compound  system  theory  remark  ΔE$_{diss}$(0 K) [eV]
gas-phase dissociation Nb(O)HEt2⁺ (rearranged) → Nb(O)Et2⁺ + H  -  ωB97M-V//ωB97X-D3(BJ)  not checked against measurements  2.38
gas-phase dissociation Ti(NMe2)3(SMe)⁺ → Ti(NMe2)2(SMe)⁺ (rearranged) + NMe2  -  ωB97M-V//ωB97X-D3(BJ)  not checked against measurements  2.31
the gas-phase dissociation SbCl3(SMe2)⁺ (in loosely held pieces) → SbCl3 + Me2S⁺  -  ωB97M-V//ωB97X-D3(BJ)  not checked against measurements  0.62
gas-phase dissociation ZrH(iPr)3⁺ (rearranged) → ZrH(iPr)2⁺ (rearranged) + iPr  -  ωB97M-V//ωB97X-D3(BJ)  not checked against measurements  1.04
gas-phase dissociation Ru(CO)2(tBu-dad)⁻ → Ru(CO)(tBu-dad)⁻ + CO  tBu-dad: 1,4-di-tert-butyl-1,4-diazabutadiene  ωB97M-V//ωB97X-D3(BJ)  not checked against measurements  2.55
the gas-phase dissociation TeH(NEt2)⁻ (in loosely held pieces) → Te(NEt2) + H⁻  -  ωB97M-V//ωB97X-D3(BJ)  not checked against measurements  2.47
gas-phase dissociation Ir(iPr-amd)(C2H4)⁻ → Ir(C2H4) + iPr-amd⁻  iPr-amd: N,N'-diisopropylacetamidinato  ωB97M-V//ωB97X-D3(BJ)  not checked against measurements  2.94
the gas-phase dissociation ScH(NMe2)2⁻ → ScH(NMe2) + NMe2⁻  -  ωB97M-V//ωB97X-D3(BJ)  not checked against measurements  3.58